Within DFT (PBEsol), YAlN2 in P3m1 is found to have a m_e* of 0.25 mₑ.
ZrTaNb2N4 in P-6m2 was studied in DFT (PBEsol), where its room-temperature resistivity equals 24.1 μΩ cm.